Computed values

O at an interstitial site near the interface between (11-20)-oriented 4H-SiC and its SiO2 overlayer (depth of 0.6 Å in amorphous SiO2 from interface 1, 2 Si neighbor(s) in charge state +2, 2 Si neighbor(s) in charge state -2) was studied in r²SCAN (remark: one site in one model; a metastable level in HSE06; the defect moves or rebonds away from this site; the same calculation in HSE06 missed its lab check), where its transition level above valence band of 4H-SiC (+2/+1) equals 0.77 eV and its transition level above valence band of 4H-SiC (+1/0) equals 0.45 eV.
Within HSE, O at an interstitial site near the interface between (0001)-oriented 4H-SiC and its Al2O3 overlayer (0.4 Å into the amorphous Al2O3 from interface 2, the C face, (000-1), of 4H-SiC against Al2O3, bonded to 1 Al + 1 C at charge +1, bonded to 1 Al + 1 C at charge 0) (remark: one site in one model; this method missed its lab check) is found to have a transition level above valence band of 4H-SiC (+1/0) of 0.08 eV, a transition level below conduction band of 4H-SiC (+1/0) of 3.05 eV, a transition level above valence band of amorphous Al2O3 (+1/0) of 2.50 eV and a transition level below conduction band of amorphous Al2O3 (+1/0) of 2.94 eV.